Sc2HfN3 (P-3m1) | AM05 | density of states within about 0.2 eV of the Fermi level: 0.181 states/eV per atom
Bi3SbV4O16 (P2), -0.8% biaxial strain in the (100) plane | r2SCAN | longest distance from V to its first shell of neighbours: 1.806 Å | strain normal to the (100) plane: 0.614 %
Ta2Al3 (Cmcm) | PET-MAD-S 1.6 (machine-learned potential) | volume: 16.1 Å³/atom
K4WO5 (I4), -1% biaxial strain in the (110) plane | HSE06 | computed band gap: 4.81 eV